Calculations on monoclinic Ba2Bi2O5 (P2_1/c) with r²SCAN+rVV10 yield a computed least direct gap of 2.33 eV.

With r²SCAN+rVV10, we obtain for the (111) face of triclinic Pb15NiS48 (P1) (non-spin-polarized) a surface energy of 0.18 J/m2.

Calculations on the (001) face of orthorhombic La2NiSi (Amm2) (slab: large) with DFT (r2SCAN) yield an adsorption energy of S by r2SCAN of -3.68 eV.

Calculations on monoclinic ordered AgIn0.5Ga0.5O2 (P2/m) (elements: metals) with DFT (r2SCAN) yield an energy of the cheapest swap of two unlike atoms of -0.20 eV.

Calculations on tetragonal Ba3GeO5 (I4/mcm) with hybrid DFT (HSE06) yield a computed least direct gap of 4.55 eV and a computed band gap with spin-orbit coupling of 4.53 eV.

Calculations on Ba8Ta7O24 (P-3m1) with DFT (r2SCAN) yield a shear modulus of 77 GPa and a Young's modulus of 197 GPa.

With r²SCANh, we obtain for orthorhombic V5GaC2 (Immm) a net moment of 0.00 μB/atom.

With DFT (r2SCAN), we obtain for Tl3SbO7 (Cmcm) a volume of 13.3 Å³/atom.